| formula | space group | system | functional | remark | structural energy difference relative to the Pbcn form [meV per atom] |
|---|---|---|---|---|---|
| anatase-type SnO2 | I41/amd | - | TPSS | doubtful: it includes the strain energy of another functional's geometry | 50.89 |
| carbon diselenide | #136 | initial space group P42/mnm | GAM | doubtful: it includes the strain energy of another functional's geometry | 3.01 |